CV<sub>2</sub> (11-20) surface in P-3m1, no. 164, 4.3 Å film by PET-OMat-S (machine-learned potential) => specific surface energy 3.3 J m-2
TaW2Si6 in C2/m, (100) surface, 4.0 Å film by PET-OMat-S (machine-learned potential) => specific surface energy 2.0 J m-2
hexagonal tungsten disilicide (11-20) surface, 3.1 Å film by r2SCAN+rVV10+SOC => specific surface energy 2.4 J m-2
ordered Sn<sub>0.25</sub>Ge<sub>0.75</sub>Te (010) surface in Cm, no. 8, 4.2 Å film by PET-OMAD-S (machine-learned potential) => specific surface energy 0.3 J m-2